Computed values

hexagonal KPd5 (space group #191)
functional: r2SCAN, with independent particles
film's extinction coefficient k at 365 nm: 2.48
film's refractive index n at 365 nm: 1.22

orthorhombic La3Ni2Ge2 (space group #71)
functional: r2SCAN, with independent particles
film's extinction coefficient k at 365 nm: 2.19
film's refractive index n at 365 nm: 2.24

rhombohedral Ca2LaN (space group #166)
functional: r2SCAN, with independent particles
film's extinction coefficient k at 365 nm: 1.15
film's refractive index n at 365 nm: 1.93

TaTe5 (space group Cmcm)
functional: r2SCAN, with independent particles
film's extinction coefficient k at 365 nm: 2.27
film's refractive index n at 365 nm: 2.47

Y2Cu17 (space group R-3m)
functional: r2SCAN, with independent particles
film's extinction coefficient k at 365 nm: 2.66
film's refractive index n at 365 nm: 1.42

orthorhombic Dy5Sb2 (space group #63)
functional: r2SCAN, with independent particles
film's extinction coefficient k at 365 nm: 2.02
film's refractive index n at 365 nm: 2.59

GdPt2Ga2 (space group P4/nmm)
functional: r2SCAN, with independent particles
film's extinction coefficient k at 365 nm: 2.02
film's refractive index n at 365 nm: 2.32

hexagonal LiBa3Ir2O9 (space group #194)
functional: r2SCAN with the gap of HSE06, with independent particles
film's extinction coefficient k at 365 nm: 0.72
film's refractive index n at 365 nm: 1.94